As on the Si site at the (131) twin boundary in C54 TiSi2, Si site, 1.1 Å from GB plane, Γ = 1/(0.73 nm²), axes a < b < c
functional: DFT-r2SCAN
remark: not checked against measurements
ΔE_seg from a substitutional site in bulk TiSi2 (negative = attractive): 0.05 eV